First-principles data

According to r2SCAN+rVV10, MoF6 adsorbed on a full inhibitor layer of butanethiol (bound by BuSH → C4H9S* + ½ H2; 5.9 per nm²) on clean Mo(110) (1.54 nm² cell) (remark: the adsorbed precursor is ionized, so this holds only at about one per cell) has a shortest distance from the molecule's F to an inhibitor's H of 2.29 Å, a height of the precursor's Mo above the undisturbed layer's top heavy atom of 2.9 Å and a net Bader charge of the adsorbed molecule of -0.71 e.